Simulation summary

The (251) face of Nb$_{6}$Si$_{5}$ (space group Ibam, no. 72) was studied in r2SCAN, where its work function equals 4.18 eV. Within r²SCAN+rVV10, Cs$_{3}$Sb$_{2}$I$_{9}$ (space group P-3m1, no. 164) is found to have a computed band gap of 1.53 eV. In experiments on Cs3Sb2I9 (P-3m1), the band gap is 2.05 eV (layered perovskite). defect chalcopyrite Ga$_{2}$CdSe$_{4}$ was studied in the study of doping limits (r²SCAN+rVV10, against HSE06's band edges), where its n-type doping limit below the conduction-band bottom equals 0.22 eV and its p-type doping limit above the valence-band top equals 0.61 eV. Interstitial Cl in BiNbO4 (space group Pnna) was studied in the study of a defect (r²SCAN, against HSE06's band edges), where its defect's formation energy in mid-gap, under the growth that favours it equals 3.31 eV and its interstitial's formation energy in mid-gap, from its element equals 2.11 eV. Within RPBE, the (111) face of Mg$_{4}$YPr (space group F-43m, no. 216) is found to have an adsorption energy of H by RPBE of -0.50 eV. Within HSE06, SrMg$_{2}$P$_{2}$O$_{8}$ (space group P-3, no. 147) is found to have a volume of 14.4 Å³/atom. Within r²SCAN+rVV10, the (331) face of Nb$_{2}$Cd$_{2}$O$_{7}$ (space group Fd-3m, no. 227) (remark: may be polar) is found to have a surface energy of 1.49 J/m2. Interstitial Cd in Sn3GeO8 (space group Immm) was studied in the study of a defect (r²SCAN, against HSE06's band edges), where its defect's formation energy in mid-gap, under the growth that favours it equals 1.47 eV and its interstitial's formation energy in mid-gap, from its element equals 1.41 eV. Within r2SCAN, Zn$_{2}$CdS$_{3}$ (space group Cmc2$_{1}$, no. 36) is found to have a volume of 21.3 Å³/atom. Within the study of a defect (r²SCAN+rVV10, against HSE06's band edges), a silicon atom occupying a selenium lattice site (Si$_{\mathrm{Se}}$) in Au$_{2}$Se$_{3}$O$_{10}$ (space group Cmc2$_{1}$, no. 36) is found to have a defect's formation energy in mid-gap, under the growth that favours it of 3.09 eV. Within r2SCAN, ScBa$_{3}$N$_{3}$ (space group P6$_{3}$/m, no. 176) is found to have a volume of 24.8 Å³/atom. The (110) surface of Hg2CdTeSe2 (space group Cmc21) was studied in r²SCAN+rVV10, where its surface energy equals 0.29 J/m2. A gallium atom occupying a germanium lattice site (Ga$_{\mathrm{Ge}}$) in post-perovskite MgGeO$_{3}$ (space group Cmcm, no. 63) was studied in r²SCAN, against HSE06's band edges, where its defect's acceptor level, above the valence-band top equals 1.37 eV and its defect's deepest level, from the nearer band edge equals 1.37 eV. Within r²SCAN+rVV10, NaAlAsO$_{4}$F (space group C2/c, no. 15) is found to have a shear modulus of 65 GPa and a Young's modulus of 162 GPa. Ir$_{17}$TcMg$_{36}$ (space group P4/mmm, no. 123) was studied in r2SCAN, where its volume equals 16.6 Å³/atom. InZn$_{2}$AgS$_{4}$ (space group I-42m, no. 121) was studied in r²SCAN+rVV10, where its density equals 4.62 g/cm³, its energy above competing phases equals 17 meV/atom and its cohesive energy equals 3.43 eV/atom. Within r²SCAN, against HSE06's band edges, the argon interstitial (Ar$_{\mathrm{i}}$) in Al$_{7}$BN$_{8}$ (space group Cm, no. 8) is found to have a defect's donor level, below the conduction-band bottom of 2.60 eV, a defect's acceptor level, above the valence-band top of 3.85 eV and a defect's deepest level, from the nearer band edge of 2.49 eV. Within r2SCAN, Sn$_{3}$AgHf$_{5}$ (space group P6$_{3}$/mcm, no. 193) is found to have a net magnetic moment of 0.00 μB/atom. The (100) face of BiLaBa$_{2}$O$_{6}$ (space group C2/m, no. 12) was studied in r²SCAN+rVV10, where its surface energy equals 1.10 J/m2. ordered Ga$_{0.75}$Al$_{0.25}$Sb (space group I-42m, no. 121) was studied in TASK, where its computed excess of the least direct gap over the band gap in TASK equals 0.08 eV. Within r2SCAN, the (110) face of cubic antiperovskite Sr$_{3}$AsN is found to have an ionization energy of 1.73 eV. Within HSE06, Al2Si2O7 (space group P21/c) is found to have a computed band gap of 7.14 eV. Within B3LYP, Sn$_{15}$HfO$_{32}$ (space group Fmmm, no. 69) is found to have a computed band gap of 3.05 eV. NiCd$_{2}$TeO$_{6}$ (space group P2$_{1}$/c, no. 14) was studied in r²SCAN+U, where its net magnetic moment equals 0.00 μB/atom. Ga$_{3}$LaBaO$_{7}$ (space group Cmm2, no. 35) was studied in r2SCAN, where its shear modulus equals 45 GPa and its Young's modulus equals 117 GPa. Within r²SCAN+rVV10, InAlSb2 (space group P-4m2) is found to have a density of 5.04 g/cm³, an energy above competing phases of 8 meV/atom and a cohesive energy of 3.21 eV/atom. Within LDA against the same mixture relaxed again, Ta$_{4}$Cu$_{2}$O$_{11}$ (space group C2/c, no. 15) (compare: mixture) is found to have an energy in LDA above the mixture of its competing phases of 24 meV per atom. Within r2SCAN, the (110) surface of Mg3V2O8 (space group Cmce) is found to have a surface energy of 1.03 J/m2. The (10-12) face of Laves phase Cu$_{3}$Mg$_{2}$Si was studied in r2SCAN, where its adsorption energy of whole H2 in r2SCAN equals -0.08 eV. Within r²SCAN+rVV10, HgCdPCl (space group Pmma) is found to have a bulk modulus of 32 GPa. CaAgAsO4 (space group Cmcm) was studied in r²SCANh, where its computed least direct gap equals 3.76 eV, its density equals 4.93 g/cm³ and its energy above competing phases equals -11 meV/atom. AlOsCo$_{4}$ (space group C2/m, no. 12) was studied in r2SCAN, where its density equals 10.46 g/cm³, its energy above competing phases equals 126 meV/atom, its cohesive energy equals 5.13 eV/atom and its states at Fermi level equals 0.65 per eV per atom.